| Formula | Space group | Method | Magnetic moment per atom [Bohr magnetons per atom] |
|---|---|---|---|
| CrPoI | P-3m1 | r²SCAN+rVV10 | 0.00 |
| TaOsMg2K4O6F6 | P3m1 | r²SCAN+rVV10 | 0.00 |